First-principles data

Q: What does PBE+D3(BJ) give for NbSnSeS3 (No. 6)?
A: The volume is 21.9 Å³ per atom.